Computed values

Zr4AsSe3S2 (C2/m); TM; DOS within ~0.4 eV of E_F: 0.396 states/eV per atom
hexagonal FeCoAs (P-62m, hexagonal), substitutional Ru on the Fe site, on 1 of 9 sublattice sites; PBEsol; DOS within ~0.4 eV of E_F: 0.825 states/eV per atom; degree of spin polarisation around E_F: -53.71 %; total magnetic moment per cell: 19.14 μ_B; maximum spin magnetic moment on a single atom: 2.152 μ_B